First-principles data

r2SCAN+rVV10 run on LaF3(0001), reaction La* + 3 F* + CH3SH(g) → La vacancy + LaF2(SCH3)(g) + HF(g) at a top La atom (originally bonded to 9 F), 1.33 nm² cell (remark: this method missed its lab check on which materials etch) finished: overall reaction energy, normalised to the number of atoms removed = 7.25 eV